[RPBE] Pd6B in No. 15, (110) surface plane: surface formation energy = 1.21 J m⁻²
[r2SCAN+U+rVV10] Ti2V4O9 in No. 15, (10-1) surface plane: surface formation energy = 1.62 J m⁻²
[r2SCAN+rVV10] RbCuTe2 in No. 14, (10-2) surface plane: surface formation energy = 0.31 J m⁻²
[r²SCAN] ordered Ta0.5Nb0.5 in No. 221, (100) surface plane: surface formation energy = 2.55 J m⁻²
[r2SCAN+rVV10] P4S4 in P21/c, (11-1) surface: surface formation energy = 0.16 J m⁻²
[r2SCAN+rVV10] BaCdSb2 in No. 62, (301) surface plane: surface formation energy = 0.59 J m⁻²
[r²SCAN] Mg4Mn5Te3O18 in No. 2, (-111) surface plane (remark: may be polar): surface formation energy = 0.90 J m⁻²
[r²SCAN] K3Au5Pb in No. 74, (001) surface plane: surface formation energy = 0.43 J m⁻²